Compound, System, Theory, Remark, Result
Cu(acac)2 adsorbed on Al-terminated θ-CuAl2(001) precovered with 15.9 Al per nm², "1.83 nm² cell, acac: acetylacetonate", rev-vdW-DF2, this method missed its lab check on clean surfaces; a bond is so stretched that an adsorbate may be little more than its pieces; an adsorbed state may be short-lived; it may split as it lands; the surface itself rearranges; the clean surface was searched harder than the layer, adsorption energy penalty vs. the clean surface (positive = weaker binding) 0.32 eV
polar Pca2₁ ZrO2 containing Sc on 12.5% of cation sites together with compensating O-site vacancies on 3.12% of O sites, "(111)-oriented film, ε = 0% (biaxial), one Zr28Sc4O62 special quasirandom structure, monodomain, x1 along the long cell axis, x3 along P referenced to fluorite", DFT-PBEsol, not checked against measurements; functionals disagree widely, "piezoelectric strain coefficient d33,f of a clamped thin film, normal to the film plane 1.86 pm/V"